Relaxed structures from a DFT study of these cases:
- an O vacancy with added H near the interface of amorphous Al2O3 on β-Ga2O3(-201)
- an O vacancy near the interface of amorphous Al2O3 on β-Ga2O3(-201)

They can include metastable forms and reference structures, such as a clean host or a free molecule. Learned potentials proposed many of the starting structures, and made any amorphous part.

A periodic cell (Al48Ga60HO161, charge +3), relaxed in r2SCAN:
270
Lattice="10.5862 0 0 0.3246 10.5813 0 0 0 25.3893" pbc="T T T"
Al 0.461 9.937 0.039
Ga 5.948 8.678 0.101
Ga 3.668 6.649 0.257
Ga 7.824 0.141 0.448
Ga 9.875 2.239 0.368
Ga 1.703 4.232 0.438
O 3.386 4.847 0.815
O 5.439 6.939 0.757
O 0.99 2.664 1.046
O 0.426 5.521 1.047
O 7.603 9.05 0.986
O 4.759 9.961 1.093
O 9.586 0.468 1.178
O 6.169 4.038 1.233
O 8.4 6.126 1.153
O 6.661 1.429 1.305
O 3.857 1.902 1.288
O 8.689 3.369 1.31
O 2.591 7.706 1.271
O 10.48 8.494 1.3
O 1.842 10.433 1.316
Ga 6.412 5.885 2.042
Ga 4.319 3.763 2.128
Ga 2.066 1.602 2.248
Ga 1.027 7.186 2.249
Ga 8.678 8.018 2.183
Ga 3.197 9.275 2.186
Ga 5.05 0.788 2.472
Ga 9.336 4.954 2.475
Ga 7.241 2.891 2.571
Ga 10.835 10.107 2.64
O 7.103 7.353 3.137
O 2.73 3.218 3.167
O 4.909 5.318 3.151
O 3.305 0.367 3.318
O 9.881 6.71 3.255
O 5.484 2.513 3.376
O 7.664 4.624 3.382
O 2.053 6.033 3.426
O 4.277 8.179 3.413
O 1.48 8.828 3.41
O 9.243 9.441 3.442
O 0.619 1.078 3.486
O 10.492 3.909 3.515
O 6.455 10.235 3.512
O 8.332 1.751 3.61
Ga 3.757 6.5 3.983
Ga 5.974 8.52 4.027
Ga 1.62 4.366 4.068
Ga 7.789 0.087 4.173
Ga 10.008 2.258 4.173
Ga 9.749 6.872 5.133
Ga 3.186 0.504 5.177
Ga 5.37 2.633 5.239
Ga 7.56 4.756 5.238
Ga 1.375 8.942 5.256
O 4.889 0.939 5.737
O 9.269 5.194 5.733
O 7.074 3.066 5.77
O 0.84 7.269 5.75
O 3.058 9.417 5.768
O 1.474 4.477 5.934
O 3.652 6.598 5.882
O 8.6 8.043 5.949
O 5.854 8.694 5.907
O 7.682 0.248 6.011
O 2.055 1.703 5.977
O 9.867 2.384 6.014
O 4.214 3.835 5.955
O 6.4 5.95 5.951
O 10.785 10.157 5.987
Ga 0.499 1.122 6.992
Ga 8.102 2.013 7.033
Ga 2.67 3.245 6.974
Ga 10.284 4.133 6.999
Ga 4.844 5.373 6.95
Ga 1.89 6.223 6.964
Ga 7.046 7.474 6.958
Ga 4.091 8.338 6.954
Ga 9.228 9.572 6.986
Ga 6.251 10.466 6.985
O 9.314 0.763 8.02
O 6.545 1.427 8.032
O 0.915 2.89 8.004
O 8.73 3.557 8.041
O 3.096 5.01 7.992
O 0.346 5.643 8.024
O 5.273 7.108 7.982
O 2.52 7.765 7.972
O 7.457 9.211 7.995
O 4.716 9.874 7.998
O 1.527 0.064 8.241
O 3.712 2.191 8.225
O 5.881 4.316 8.23
O 8.069 6.415 8.233
O 10.251 8.518 8.242
Ga 3.236 0.498 8.749
Ga 5.398 2.638 8.79
Ga 7.568 4.749 8.811
Ga 9.769 6.833 8.788
Ga 1.373 8.95 8.763
Ga 0.79 3.031 9.848
Ga 5.17 7.229 9.839
Ga 7.349 9.335 9.842
Ga 9.197 0.891 9.865
Ga 2.98 5.136 9.851
O 2.481 3.464 10.439
O 0.294 1.36 10.453
O 4.662 5.575 10.464
O 6.849 7.672 10.458
O 9.021 9.801 10.459
O 3.132 0.631 10.623
O 3.998 8.422 10.602
O 1.241 9.084 10.635
O 6.204 10.54 10.639
O 8.057 2.079 10.693
O 5.306 2.761 10.669
O 10.22 4.206 10.674
O 7.465 4.867 10.695
O 1.821 6.324 10.653
O 9.651 6.957 10.669
Ga 1.355 0.256 11.609
Ga 6.481 1.505 11.642
Ga 3.55 2.394 11.647
Ga 2.452 7.856 11.627
Ga 4.63 9.959 11.585
Ga 8.666 3.641 11.677
Ga 5.697 4.512 11.717
Ga 0.262 5.754 11.666
Ga 7.886 6.592 11.705
Ga 10.085 8.715 11.653
O 2.867 9.601 12.65
O 4.763 1.168 12.725
O 2.02 1.766 12.659
O 4.136 3.933 12.697
O 6.323 6.043 12.743
O 8.541 8.121 12.688
O 10.704 10.269 12.667
O 6.941 3.28 12.789
O 9.093 5.368 12.822
O 0.673 7.519 12.764
O 5.632 8.906 12.845
O 7.487 0.446 12.914
O 9.701 2.599 12.925
O 1.29 4.698 12.873
O 3.435 6.854 12.949
Ga 9.208 0.896 13.334
Ga 0.857 2.993 13.299
Ga 7.341 9.305 13.305
Ga 2.972 5.15 13.435
Ga 5.137 7.25 13.443
Al 2.765 9.738 14.401
Al 4.694 1.2 14.5
Al 6.9 3.354 14.564
Al 9.128 5.457 14.622
Al 0.538 7.646 14.552
O 4.418 10.162 14.954
O 6.328 1.739 15.109
O 10.754 5.986 15.126
O 2.121 8.261 15.148
O 1.278 0.267 15.157
O 9.015 1.032 15.221
O 0.866 2.928 15.168
O 8.55 3.809 15.247
O 7.223 9.387 15.19
O 5.691 4.492 15.272
O 2.904 5.091 15.258
O 5.283 7.351 15.314
O 3.586 2.313 15.35
O 7.981 6.596 15.39
O 9.957 8.763 15.364
Al 7.274 0.421 15.911
Al 1.969 1.717 15.941
Al 6.356 6.061 15.946
Al 9.919 2.826 16.092
Al 4.046 3.918 16.087
Al 5.486 9.005 16.147
Al 10.506 10.37 16.126
Al 1.377 5.229 16.424
Al 8.447 8.214 16.351
Al 2.282 8.35 16.944
O 5.601 0.111 17.051
O 10.572 1.429 17.139
O 10.499 4.21 17.169
O 8.709 10.214 17.152
O 6.736 8.123 17.327
O 3.898 9.057 17.255
O 2.581 4.181 17.392
O 1.482 6.824 17.354
O 0.992 9.518 17.438
O 2.564 1.067 17.541
O 6.707 5.41 17.557
O 4.975 3.497 17.701
O 9.301 7.233 17.683
H 6.269 1.623 17.766
Al 4.031 0.13 17.89
O 7.074 1.954 18.225
Al 1.01 0.494 18.282
Al 8.161 6.057 18.344
Al 6.642 3.813 18.515
Al 7.957 0.372 18.724
Al 3.68 4.168 18.714
Al 0.31 7.47 18.704
Al 10.169 4.177 18.899
O 8.406 4.346 18.919
Al 6.587 8.319 19.096
O 4.085 5.643 19.583
O 10.667 5.799 19.559
O 2.045 7.973 19.61
O 4.403 0.567 19.658
O 7.466 6.885 19.733
O 4.872 8.427 19.675
O 7.52 9.678 19.683
O 1.143 0.228 19.949
O 9.127 0.737 19.885
O 0.35 2.936 19.874
O 10.247 8.64 19.916
O 3.286 3.037 20.034
Al 3.546 7.252 20.099
O 5.818 3.729 20.189
Al 4.813 2.186 20.41
Al 4.399 9.767 20.788
Al 10.491 1.302 20.932
Al 1.761 3.162 20.881
Al 1.19 9.149 20.864
Al 9.027 9.63 20.931
Al 5.046 5.338 21.163
Al 0.288 5.896 21.318
Al 7.987 6.543 21.403
O 1.627 4.743 21.695
O 9.216 5.273 21.828
O 4.1 6.862 21.751
O 2.915 9.473 21.75
O 10.573 10.271 21.918
O 5.402 1.669 21.998
O 1.521 1.862 21.972
O 6.392 6.19 22.006
O 0.897 7.397 21.991
O 8.626 8.074 21.951
O 5.563 9.386 22.036
O 9.462 2.239 22.235
O 7.794 0.049 22.284
O 4.341 4.294 22.49
Al 6.151 0.134 22.752
Al 5.479 7.67 22.802
Al 8.887 3.764 22.915
Al 5.576 3.135 23.059
Al 2.717 4.793 23.124
Al 9.234 0.68 23.248
O 7.177 3.731 23.508
Al 3.107 9.452 23.563
Al 1.733 1.751 23.705
Al 1.015 7.392 23.736
Al 8.631 8.276 23.723
O 6.905 7.943 23.954
O 3.071 0.576 24.093
O 2.153 3.441 24.119
O 4.29 8.212 24.141
O 2.287 6.173 24.158
O 9.896 7.04 24.227
O 1.534 8.982 24.253
O 0.228 1.046 24.355
O 9.772 4.164 24.393
O 9.406 9.737 24.387
O 6.181 10.522 24.482
O 5.295 2.438 24.595
O 8.246 1.656 24.669
Al 4.477 0.937 25.23
Al 6.917 2.884 25.323
Al 9.609 5.664 25.299

A periodic cell (Al48Ga60HO161, net moment 1 μB), relaxed in r2SCAN:
270
Lattice="10.5862 0 0 0.3246 10.5813 0 0 0 25.3893" pbc="T T T"
Al 0.47 9.926 0.036
Ga 5.97 8.681 0.125
Ga 3.685 6.65 0.225
Ga 7.836 0.144 0.428
Ga 9.883 2.249 0.357
Ga 1.7 4.228 0.451
O 3.392 4.847 0.802
O 5.455 6.939 0.77
O 7.615 9.069 1.017
O 0.995 2.658 1.07
O 6.211 4.013 1.141
O 0.414 5.511 1.061
O 4.767 9.951 1.088
O 9.596 0.468 1.175
O 6.653 1.435 1.241
O 3.889 1.908 1.225
O 8.396 6.131 1.154
O 2.61 7.693 1.268
O 10.495 8.492 1.301
O 1.853 10.425 1.306
O 8.817 3.387 1.397
Ga 6.462 5.881 2.017
Ga 4.347 3.757 2.085
Ga 2.083 1.596 2.232
Ga 1.047 7.183 2.246
Ga 8.695 8.021 2.186
Ga 3.217 9.27 2.166
Ga 5.069 0.789 2.417
Ga 7.275 2.897 2.475
Ga 9.384 4.945 2.483
Ga 10.847 10.108 2.635
O 2.766 3.209 3.147
O 4.944 5.306 3.114
O 7.124 7.359 3.144
O 3.321 0.38 3.29
O 5.51 2.521 3.324
O 7.667 4.635 3.35
O 9.901 6.713 3.252
O 2.083 6.025 3.418
O 4.293 8.182 3.406
O 1.497 8.828 3.402
O 9.261 9.445 3.447
O 0.633 1.075 3.482
O 6.462 10.249 3.495
O 8.331 1.76 3.586
O 10.53 3.922 3.56
Ga 3.793 6.49 3.962
Ga 5.991 8.53 4.017
Ga 1.667 4.355 4.072
Ga 7.796 0.099 4.159
Ga 10.013 2.261 4.153
Ga 9.756 6.882 5.13
Ga 3.196 0.521 5.153
Ga 5.38 2.648 5.189
Ga 7.56 4.769 5.205
Ga 1.386 8.952 5.248
O 4.899 0.958 5.715
O 9.266 5.205 5.726
O 0.852 7.277 5.742
O 7.077 3.08 5.751
O 3.071 9.433 5.752
O 4.224 3.843 5.934
O 1.494 4.487 5.936
O 6.408 5.964 5.94
O 3.667 6.607 5.867
O 8.609 8.057 5.947
O 5.864 8.712 5.9
O 7.688 0.261 5.998
O 2.064 1.716 5.961
O 9.871 2.389 6
O 10.796 10.166 5.979
Ga 4.854 5.381 6.939
Ga 4.101 8.351 6.943
Ga 0.507 1.133 6.982
Ga 8.107 2.027 7.016
Ga 2.683 3.252 6.969
Ga 10.291 4.143 6.986
Ga 1.902 6.232 6.958
Ga 7.054 7.488 6.954
Ga 9.236 9.588 6.983
Ga 6.256 10.483 6.974
O 9.32 0.774 8.009
O 6.551 1.44 8.021
O 0.922 2.897 7.994
O 8.736 3.567 8.027
O 3.109 5.021 7.989
O 0.353 5.656 8.014
O 5.281 7.123 7.978
O 2.531 7.777 7.967
O 7.462 9.228 7.992
O 4.722 9.888 7.992
O 1.538 0.072 8.232
O 3.719 2.198 8.22
O 5.886 4.326 8.222
O 8.077 6.43 8.227
O 10.264 8.531 8.234
Ga 3.242 0.507 8.761
Ga 5.405 2.647 8.79
Ga 7.575 4.761 8.801
Ga 9.778 6.848 8.787
Ga 1.383 8.961 8.771
Ga 0.791 3.044 9.842
Ga 5.166 7.254 9.836
Ga 7.345 9.362 9.844
Ga 9.195 0.908 9.857
Ga 2.978 5.156 9.85
O 0.297 1.368 10.438
O 2.482 3.479 10.432
O 4.662 5.596 10.46
O 6.849 7.693 10.451
O 9.023 9.817 10.451
O 3.126 0.646 10.634
O 10.218 4.232 10.643
O 4.001 8.441 10.626
O 1.244 9.102 10.643
O 6.194 10.564 10.642
O 8.041 2.101 10.66
O 5.295 2.775 10.668
O 7.463 4.888 10.684
O 1.824 6.345 10.669
O 9.657 6.99 10.665
Ga 1.347 0.28 11.624
Ga 6.48 1.525 11.649
Ga 8.668 3.651 11.648
Ga 4.633 9.983 11.616
Ga 3.538 2.412 11.657
Ga 5.694 4.527 11.71
Ga 0.256 5.769 11.665
Ga 7.886 6.623 11.697
Ga 2.448 7.879 11.654
Ga 10.082 8.739 11.663
O 4.743 1.181 12.736
O 2.003 1.796 12.663
O 4.128 3.955 12.693
O 6.327 6.057 12.736
O 8.535 8.151 12.694
O 2.862 9.619 12.669
O 10.698 10.288 12.671
O 6.929 3.285 12.76
O 9.112 5.406 12.771
O 0.668 7.551 12.791
O 7.498 0.463 12.902
O 9.704 2.597 12.87
O 1.282 4.706 12.873
O 5.654 8.921 12.862
O 3.439 6.866 12.969
Ga 0.835 3.008 13.345
Ga 9.211 0.914 13.37
Ga 2.962 5.162 13.448
Ga 7.357 9.339 13.368
Ga 5.147 7.264 13.453
Al 2.75 9.76 14.426
Al 4.655 1.212 14.522
Al 6.896 3.36 14.538
Al 9.145 5.486 14.566
Al 0.524 7.682 14.587
O 4.411 10.158 14.951
O 6.296 1.753 15.083
O 8.557 3.87 15.099
O 10.752 6.012 15.124
O 1.261 0.281 15.16
O 9.031 1.064 15.235
O 0.781 2.95 15.197
O 5.677 4.5 15.234
O 2.113 8.277 15.167
O 7.257 9.42 15.247
O 2.887 5.077 15.27
O 7.992 6.636 15.313
O 5.309 7.345 15.324
O 3.536 2.321 15.373
O 9.934 8.79 15.437
Al 6.403 6.04 15.917
Al 1.879 1.736 15.998
Al 7.182 0.49 16.053
Al 9.762 2.813 16.135
Al 4.052 3.915 16.102
Al 5.493 9.005 16.169
Al 10.453 10.416 16.2
Al 1.37 5.203 16.436
Al 8.428 8.152 16.351
O 5.59 0.082 17.028
Al 2.282 8.353 16.967
O 0.072 1.449 17.138
H 7.975 2.612 17.059
O 10.49 4.215 17.176
O 1.481 6.814 17.349
O 6.754 8.084 17.339
O 3.905 9.039 17.263
O 8.656 10.443 17.289
O 2.636 4.188 17.427
O 6.909 5.29 17.431
O 2.582 1.051 17.549
O 0.991 9.519 17.458
O 5.082 3.544 17.686
O 9.302 7.193 17.696
Al 4.054 0.126 17.907
Al 6.93 3.514 18.14
Al 1.042 0.485 18.302
Al 8.218 5.959 18.389
Al 3.781 4.13 18.732
Al 0.323 7.423 18.712
Al 7.777 0.501 18.906
Al 10.228 4.109 18.914
O 8.468 4.265 18.989
O 6.656 1.923 19.071
Al 6.619 8.262 19.121
O 4.386 0.446 19.64
O 4.156 5.577 19.65
O 10.695 5.75 19.558
O 2.086 7.914 19.616
O 7.486 6.811 19.741
O 4.912 8.348 19.695
O 7.532 9.612 19.746
O 0.472 2.87 19.845
O 9.144 0.688 19.924
O 10.286 8.586 19.929
O 1.164 0.177 19.96
O 3.479 2.932 19.991
Al 3.594 7.19 20.117
Al 5.219 2.072 20.236
Al 1.938 3.064 20.828
Al 4.423 9.723 20.794
Al 10.534 1.268 20.934
O 5.827 3.725 20.898
Al 1.229 9.104 20.861
Al 9.064 9.587 20.917
Al 5.03 5.301 21.32
Al 0.326 5.817 21.315
Al 7.989 6.494 21.421
O 1.666 4.656 21.665
O 9.242 5.232 21.833
O 4.092 6.861 21.79
O 2.924 9.427 21.758
O 5.428 1.473 21.926
O 10.611 10.227 21.933
O 1.57 1.819 21.959
O 0.908 7.326 21.996
O 8.652 8.026 21.951
O 6.403 6.229 22.076
O 5.563 9.313 22.065
O 9.504 2.205 22.237
O 8.153 10.556 22.317
Al 6.168 0.067 22.743
Al 5.618 3.122 22.74
O 4.29 4.378 22.715
Al 5.484 7.643 22.831
Al 8.898 3.728 22.901
Al 9.262 0.647 23.239
Al 2.659 4.75 23.17
O 7.194 3.691 23.464
Al 3.105 9.408 23.559
Al 1.741 1.715 23.69
Al 0.988 7.364 23.736
Al 8.631 8.273 23.71
O 6.917 7.952 23.99
O 3.061 0.529 24.09
O 2.071 3.402 24.147
O 2.211 6.132 24.195
O 9.877 7.026 24.24
O 4.273 8.163 24.173
O 1.528 8.95 24.252
O 0.24 1.019 24.357
O 5.277 2.402 24.378
O 9.76 4.142 24.399
O 9.419 9.72 24.403
O 6.198 10.49 24.487
O 8.266 1.664 24.666
Al 4.495 0.961 25.146
Al 6.817 2.87 25.142
Al 9.594 5.643 25.303

A periodic cell (Al48Ga60HO161, charge +3), relaxed in r2SCAN:
270
Lattice="10.5862 0 0 0.3246 10.5813 0 0 0 25.3893" pbc="T T T"
Al 0.435 9.901 0.034
Ga 5.9 8.657 0.118
Ga 3.634 6.634 0.255
Ga 9.85 2.221 0.352
Ga 1.695 4.192 0.44
Ga 7.796 0.125 0.467
O 3.371 4.829 0.797
O 5.403 6.921 0.77
O 7.612 8.997 0.926
O 0.968 2.623 1.022
O 0.414 5.468 1.058
O 4.726 9.938 1.108
O 9.565 0.444 1.158
O 6.134 4.022 1.244
O 8.388 6.086 1.151
O 6.636 1.403 1.312
O 3.83 1.885 1.292
O 8.624 3.338 1.262
O 2.561 7.693 1.265
O 10.459 8.47 1.296
O 1.816 10.41 1.307
Ga 4.297 3.754 2.135
Ga 6.382 5.868 2.052
Ga 8.664 8.003 2.191
Ga 3.169 9.257 2.2
Ga 2.042 1.585 2.25
Ga 1.009 7.173 2.255
Ga 5.022 0.776 2.49
Ga 9.313 4.957 2.501
Ga 7.214 2.879 2.584
Ga 10.817 10.095 2.636
O 2.697 3.216 3.147
O 7.082 7.345 3.123
O 4.883 5.306 3.158
O 3.28 0.358 3.324
O 9.864 6.707 3.259
O 5.46 2.501 3.381
O 7.644 4.611 3.385
O 2.037 6.023 3.422
O 4.262 8.163 3.411
O 1.463 8.82 3.41
O 9.219 9.437 3.425
O 0.594 1.068 3.474
O 10.473 3.888 3.496
O 6.448 10.213 3.493
O 8.32 1.736 3.596
Ga 3.736 6.49 3.998
Ga 5.956 8.507 4.036
Ga 1.597 4.359 4.071
Ga 7.77 0.077 4.18
Ga 9.99 2.245 4.181
Ga 9.741 6.88 5.149
Ga 3.177 0.51 5.19
Ga 5.359 2.637 5.252
Ga 7.55 4.761 5.25
Ga 1.366 8.951 5.263
O 4.889 0.935 5.724
O 9.267 5.193 5.715
O 0.839 7.272 5.741
O 7.072 3.064 5.755
O 3.055 9.416 5.758
O 4.205 3.848 5.948
O 1.464 4.484 5.93
O 6.392 5.964 5.945
O 3.643 6.605 5.886
O 8.591 8.059 5.944
O 5.849 8.7 5.907
O 7.676 0.255 6.01
O 2.045 1.718 5.966
O 9.86 2.392 6.013
O 10.776 10.172 5.978
Ga 0.494 1.135 6.998
Ga 8.099 2.026 7.039
Ga 2.664 3.257 6.979
Ga 10.28 4.147 7.004
Ga 4.839 5.384 6.957
Ga 1.885 6.238 6.974
Ga 7.042 7.487 6.968
Ga 4.086 8.351 6.964
Ga 9.224 9.587 6.996
Ga 6.249 10.477 6.996
O 9.315 0.78 8.019
O 6.539 1.444 8.021
O 0.915 2.907 8.001
O 8.722 3.576 8.028
O 3.095 5.024 7.989
O 0.337 5.663 8.015
O 5.273 7.122 7.983
O 2.514 7.783 7.972
O 7.457 9.226 8
O 4.71 9.889 7.992
O 1.536 0.074 8.227
O 3.718 2.199 8.21
O 5.886 4.324 8.219
O 8.075 6.425 8.221
O 10.259 8.53 8.23
Ga 3.237 0.514 8.763
Ga 5.398 2.651 8.799
Ga 7.567 4.765 8.82
Ga 9.766 6.855 8.8
Ga 1.372 8.97 8.777
Ga 5.188 7.257 9.845
Ga 9.213 0.921 9.873
Ga 0.808 3.057 9.853
Ga 2.998 5.161 9.855
Ga 7.365 9.366 9.859
O 0.317 1.381 10.437
O 2.504 3.485 10.425
O 6.87 7.695 10.447
O 9.046 9.826 10.445
O 4.683 5.598 10.455
O 5.896 0.002 10.626
O 3.15 0.657 10.627
O 1.839 6.363 10.633
O 4.026 8.457 10.609
O 1.256 9.123 10.642
O 8.067 2.121 10.667
O 5.319 2.784 10.668
O 10.235 4.244 10.652
O 7.478 4.898 10.695
O 9.659 6.999 10.672
Ga 1.367 0.293 11.625
Ga 6.508 1.536 11.649
Ga 2.472 7.893 11.623
Ga 4.664 9.997 11.601
Ga 3.57 2.419 11.654
Ga 8.684 3.672 11.668
Ga 5.721 4.541 11.72
Ga 0.279 5.79 11.651
Ga 7.903 6.645 11.722
Ga 10.088 8.767 11.68
O 2.031 1.808 12.644
O 4.782 1.191 12.732
O 4.155 3.964 12.685
O 6.342 6.079 12.739
O 0.705 7.549 12.742
O 8.54 8.186 12.701
O 2.899 9.634 12.653
O 10.713 10.322 12.677
O 6.957 3.298 12.777
O 1.32 4.736 12.846
O 9.12 5.414 12.801
O 7.527 0.491 12.906
O 9.727 2.633 12.902
O 3.467 6.889 12.94
O 5.689 8.954 12.854
Ga 0.878 3.037 13.301
Ga 9.222 0.949 13.392
Ga 3 5.185 13.423
Ga 5.168 7.303 13.434
Ga 7.378 9.383 13.419
Al 2.831 9.763 14.404
Al 4.736 1.212 14.517
Al 0.598 7.65 14.524
Al 6.923 3.353 14.559
Al 9.158 5.484 14.601
O 4.474 10.172 14.978
O 1.34 0.288 15.144
O 6.343 1.759 15.138
O 0.206 6 15.108
O 2.176 8.274 15.129
O 0.877 2.997 15.16
O 8.566 3.856 15.197
O 5.706 4.514 15.218
O 2.933 5.107 15.248
O 9.125 1.13 15.28
O 3.581 2.318 15.325
O 5.333 7.389 15.305
O 10.033 8.78 15.296
O 7.273 9.48 15.286
O 8.021 6.645 15.359
Al 6.393 6.07 15.883
Al 1.952 1.766 15.978
Al 4.077 3.911 16.037
Al 10.592 10.391 16.049
Al 9.888 2.808 16.064
Al 5.566 9.035 16.163
Al 8.488 8.281 16.279
Al 7.205 0.658 16.355
Al 1.392 5.186 16.384
Al 2.329 8.351 16.91
O 5.637 0.07 17.133
O 0.174 1.473 17.087
O 10.489 4.223 17.15
O 8.867 10.065 17.127
O 1.536 6.811 17.336
O 3.926 9.05 17.28
O 2.584 4.139 17.37
O 6.777 8.11 17.37
O 1.039 9.531 17.434
O 6.745 5.393 17.477
O 2.654 1.081 17.556
O 7.535 2.144 17.636
O 4.998 3.48 17.624
O 9.328 7.258 17.677
Al 4.084 0.123 17.912
Al 1.108 0.523 18.259
Al 6.705 3.74 18.323
Al 8.151 6.07 18.304
H 8.15 1.826 18.354
Al 0.362 7.398 18.647
Al 3.716 4.109 18.672
Al 9.132 9.983 18.837
Al 10.159 4.182 18.869
O 8.414 4.384 18.925
Al 6.588 8.282 19.122
O 9.178 0.915 19.55
O 4.073 5.601 19.566
O 10.667 5.811 19.561
O 1.987 7.944 19.646
O 4.41 0.517 19.695
O 7.456 6.826 19.745
O 4.865 8.386 19.7
O 10.172 8.766 19.752
O 7.69 9.497 19.781
O 1.131 0.223 19.936
O 0.353 2.97 19.873
O 3.304 3 20.022
O 5.856 3.625 20.066
Al 3.52 7.211 20.081
Al 4.843 2.144 20.387
Al 10.393 1.331 20.825
Al 1.179 9.185 20.841
Al 4.372 9.73 20.799
Al 1.776 3.13 20.867
Al 5.023 5.296 21.13
Al 8.862 9.461 21.227
Al 0.28 5.842 21.316
Al 7.954 6.427 21.402
O 1.636 4.722 21.684
O 4.067 6.822 21.739
O 9.214 5.202 21.829
O 2.873 9.456 21.754
O 10.451 10.243 21.824
O 5.382 1.653 22.012
O 1.469 1.842 21.959
O 6.354 6.13 22.007
O 0.792 7.399 21.962
O 8.601 7.927 22.063
O 5.53 9.351 22.055
O 9.387 2.185 22.187
O 7.719 0.013 22.348
O 4.334 4.258 22.468
Al 6.068 0.124 22.788
Al 5.435 7.619 22.808
Al 8.865 3.711 22.907
Al 5.562 3.112 23.073
Al 2.711 4.767 23.117
Al 9.2 0.666 23.26
O 7.165 3.712 23.519
Al 3.074 9.425 23.571
Al 1.705 1.729 23.685
Al 0.97 7.362 23.715
Al 8.579 8.173 23.865
O 6.842 7.885 23.977
O 3.042 0.551 24.091
O 2.148 3.412 24.11
O 2.25 6.152 24.129
O 4.243 8.173 24.141
O 1.494 8.952 24.231
O 0.195 1.013 24.321
O 9.879 6.962 24.266
O 9.771 4.081 24.386
O 9.401 9.678 24.358
O 6.124 10.483 24.506
O 5.287 2.409 24.605
O 8.214 1.607 24.653
Al 4.44 0.92 25.246
Al 6.911 2.868 25.348
Al 9.6 5.572 25.32
